[DFT-PBEsol] LuMn26Co27 (Pm-3m, #221): cell volume per atom = 11 Å³ per atom
[DFT-r2SCAN] Sr3AlP3 (P63/m, #176): cell volume per atom = 30 Å³ per atom
[DFT-r2SCAN] ordered Sc0.5Ga0.5N (P3m1, #156): cell volume per atom = 12 Å³ per atom
[DFT-r2SCAN] AgZn2AlTe4 (Pmn21, #31): cell volume per atom = 30 Å³ per atom
[r2SCAN+rVV10] YBi22MoAs8Se24 (P1, #1): cell volume per atom = 29 Å³ per atom
[HSE06+D3] AsP3S6 (P-1): cell volume per atom = 21 Å³ per atom
[DFT-PBEsol] La3Pd20Ge6 (Fm-3m, #225): cell volume per atom = 17 Å³ per atom
[r2SCAN+rVV10] Cs2RbIn2AlSe6 (I4/mcm, #140): cell volume per atom = 31 Å³ per atom